{"compound": "rs-Al0.67Sc0.33N with 4.17 cation% Lu", "system": "stress-free, Al30Sc16Lu2N48 SQS supercell, one configuration", "method": "r2SCAN+rVV10", "remark": "this method missed its lab check", "energy relative to the wurtzite phase [meV per formula unit]": 112.5}
{"compound": "(10-14) facet of MnCl2", "system": "reaction Mn* + 2 Cl* + Hacac(g) → Mn vacancy + MnCl(acac)(g) + HCl(g) at a top Mn atom (originally bonded to 5 Cl), 1.58 nm² surface cell", "method": "rev-vdW-DF2//r2SCAN+rVV10", "remark": "r2SCAN+rVV10 missed its lab check on which materials etch", "overall reaction energy per atom removed [eV]": 2.21}